Compound & Space group & Theory & Energy of formation [eV/atom] \\
\hline
Ag₂HgSe₂ & C2/m, #12 & r2SCAN & -0.2 \\
Cu₂HgSnS₄ & I4̄, #82 & r²SCAN+rVV10 & -0.4 \\
Mg4ZnSe5 & R3m & r²SCAN+rVV10 & -1.3 \\
NaZn₂GaTe₄ & I4̄2m, #121 & HSE06 & -0.6 \\
Al₅Sb₃Te₃ & Pmm2, #25 & r2SCAN & -0.4 \\
LaMo2Si2C & P4/mmm & r2SCAN & -0.5 \\
Mg₂Fe₂ZrTi(PO₄)₆ & R3, #146 & r²SCAN+U & -2.7 \\
Li₁₅AgTa₁₆O₄₈ & P1̄, #2 & r²SCANh & -2.8 \\
InAsS₃ & Cmc2₁, #36 & HSE06+D3 & -0.4 \\
AgCu₈B₈C₃₁N₃₂ & Cm, #8 & r2SCAN & 0.3 \\
Sc₃As₂Te & I4/mmm, #139 & r2SCAN & -1.5 \\
Ru5Si3 & Pbam & r2SCAN & -0.5 \\